DFT results

We ran HSE06 on r2SCAN geometries on an O atom (bonded to 1 In, 2 Ga and 1 Zn; 2.78 Å from the defect) at interstitial H (charge -1; as a hydroxyl; nearest metals Zn at 2.3 Å, Ga at 2.3 Å, In at 2.6 Å, Ga at 2.7 Å and Ga at 3.2 Å) in amorphous InGaZnO4 (remark: such values missed their lab check; a learned potential made the glass; it may ionize in a larger cell; metals trap two of the electrons, and in HSE06 such forms are almost never as stable as charge +1; includes a lasting rearrangement of the glass) and found that its quadrupole coupling C_Q of ¹⁷O is -2.01 MHz. When an O atom (bonded to 2 In and 1 Zn; 3.75 Å from the defect) at an O vacancy holding one H (charge -1; as H on metal; the missing O was bonded to 1 In, 1 Ga and 2 Zn; nearest metals In at 1.4 Å, In at 2.1 Å, In at 2.1 Å, Zn at 3.0 Å and Ga at 3.4 Å) in amorphous In-Ga-Zn oxide (In:Ga:Zn = 4:2:3) is calculated with LAK on r2SCAN geometries (remark: such values missed their lab check; a learned potential made the glass; metals trap two of the electrons, and in HSE06 such forms are almost never as stable as charge +1), the quadrupole coupling C_Q of ¹⁷O is 4.90 MHz.